Calculated properties

Compound; Symmetry; System; Functional; Bulk modulus [GPa]
Y3Ru2Al; P4/mmm; on the lattice of Y3Ru2In; r²SCAN; 77
La2Pt5Si2; P4/mmm, tetragonal; at the lattice parameters of Y2Pt5Si2; GGA-PBEsol; 216